DFT results

1. C10H11ClO2 (P-1): r2SCAN+rVV10 shifted to the HSE06 gap refractive index at long wavelengths 1.77, electronic permittivity 3.14, refractive index at 589 nm 1.83, birefringence at long wavelengths 0.378, birefringence at 589 nm 0.459, Abbe number 19
2. HfPt2Al3 (Pmc21): DFT (r2SCAN) formation energy -0.95 eV per atom
3. Y9Mg3C2 (P-3m1): DFT (r2SCAN) nearest neighbours (Y–C) 2.40 Å, nearest neighbours (Y–Mg) 3.53 Å
4. monoclinic Li2VOF4 (Cc, monoclinic): r2SCAN+U electron mass (along a) 1.0 m_e
5. orthorhombic AgCr3O9 (C2221, orthorhombic): r2SCAN+U states at the Fermi level 0.19 per eV per atom
6. rhombohedral Sr2Pd2Au15 (R-3m, rhombohedral): DFT (r2SCAN) field gradient Vzz (Sr) 1.87 ×10²¹ V/m², field gradient's asymmetry (Sr) 0.00, quadrupole coupling size (Sr) 13.8 MHz, highest NQR line (Sr) 2.30 MHz, field gradient Vzz (Pd) 3.02 ×10²¹ V/m², field gradient's asymmetry (Pd) 0.00
7. tetragonal Y2Rh4AlGe3 (P-4m2, tetragonal): DFT (r2SCAN) formation energy -0.96 eV per atom
8. rhombohedral Na4UPu3Se8 (R-3m, rhombohedral): r2SCAN+rVV10 magnetic moment 1.12 μB per atom